{"formula": "Ti2SiGe", "sg": "P2/m", "xc": "N12", "remark": "doubtful", "mean Fermi speed [10⁵ m/s]": 3.479}
{"formula": "NiAs-type ScTe", "sg": "P6_3/mmc", "case": "+3% uniaxial deformation along [11-20], cell otherwise fixed", "xc": "r2SCAN", "remark": "doubtful", "mean Fermi speed [10⁵ m/s]": 2.802}
{"formula": "SnAs", "sg": "P6_3/mmc", "xc": "LDA", "remark": "doubtful", "mean Fermi speed [10⁵ m/s]": 9.659}
{"formula": "Cd2PtAg", "sg": "P4/mmm", "xc": "r2SCAN", "remark": "doubtful", "mean Fermi speed [10⁵ m/s]": 9.864}
{"formula": "SrMg2La", "sg": "P4/mmm", "xc": "WC+SOC", "remark": "doubtful", "mean Fermi speed [10⁵ m/s]": 2.722}
{"formula": "AgIn", "sg": "Cmcm", "xc": "OFR2", "remark": "doubtful", "mean Fermi speed [10⁵ m/s]": 10.29}
{"formula": "α-Ta2C", "case": "shear strain of +2.4% between the [11-20] and [1-100] directions", "xc": "OFR2", "remark": "doubtful", "mean Fermi speed [10⁵ m/s]": 4.182}
{"formula": "IrCuAl2", "sg": "P-6m2", "case": "on the lattice of NiCuAl2", "xc": "r²SCAN+rVV10", "remark": "doubtful", "mean Fermi speed [10⁵ m/s]": 5.682}
{"formula": "PtAu3", "sg": "C2/m", "case": "(001) plane strained biaxially by +2.4%, remaining dimensions unchanged", "xc": "optB88-vdW", "mean Fermi speed [10⁵ m/s]": 7.549}
{"formula": "GaAg3", "sg": "Pm-3m", "xc": "OFR2", "remark": "doubtful", "mean Fermi speed [10⁵ m/s]": 11.54}
{"formula": "ZrZnAl2", "sg": "P4/mmm", "xc": "SCAN", "remark": "doubtful", "mean Fermi speed [10⁵ m/s]": 8.382}
{"formula": "RhPt3", "sg": "P4/mmm", "xc": "HSE06", "remark": "doubtful", "mean Fermi speed [10⁵ m/s]": 4.356}
{"formula": "TiTaNbRh", "sg": "F-43m", "case": "with the lattice vectors of TiTaMoRh", "xc": "HSE06", "remark": "doubtful", "mean Fermi speed [10⁵ m/s]": 3.416}
{"formula": "Sc2PtAg", "sg": "P4/mmm", "xc": "HISS", "mean Fermi speed [10⁵ m/s]": 7.862}
{"formula": "Hf2MnRh", "sg": "P4/mmm", "xc": "r²SCAN-L", "remark": "doubtful", "mean Fermi speed [10⁵ m/s]": 3.009}
{"formula": "Ba2SrCa", "sg": "F-43m", "xc": "PBEsol", "remark": "doubtful", "mean Fermi speed [10⁵ m/s]": 2.055}